Calculated properties

Task: estimate the rev-vdW-DF2//r2SCAN+rVV10 result for the reaction O-H* + O-GaCl2* → (O)2GaCl* + HCl (later ligand exchange; following O-H* + GaCl3 → O-GaCl2* + HCl; the grafted Ga is bonded to one O and one OH of the surface) on OH-functionalized amorphous SiO2 (4.1 groups/nm²) (slab area 1.45 nm² per cell) (remark: not checked against measurements; one patch of a glass that a learned potential made; other bonds change too).
Answer: ΔE_rxn (to separated products) 1.73 eV, reaction energy to the adsorbed products, before desorption 1.03 eV and desorption energy of the gas-phase product 0.70 eV